Computed values

α-cristobalite SiO2(101) slab with single (Q3) silanols at a coverage of 4.9 nm⁻², surface O atom (bonded to 2 Si, and to Mg of the adsorbate; 1.7 Å below the adsorbate-free surface's top heavy atom) beside the adsorbed product of the step Mg-O-H* + HfCl4 → Mg-O-HfCl3* + HCl (earlier: MgCp2 binds at O-H and loses Cp as CpH, then H2O replaces the grafted group's Cp with OH, releasing CpH), surface coverage 0.61 nm⁻²
functional: r2SCAN ΔSCF on r2SCAN+rVV10 geometries
remark: its lab check passed, but had no case like this; the product may have lower forms
O 1s BE (vs. E_vac of the adsorbate-free surface, one-point calibration to experiment): 538.74 eV
oxygen 1s core-electron binding energy shift (ΔCEBE) from the same level in the substrate: 0.77 eV
initial-state O 1s chemical shift referenced to the substrate signal: 0.87 eV
final-state contribution to the O 1s core-level shift relative to the substrate peak: -0.10 eV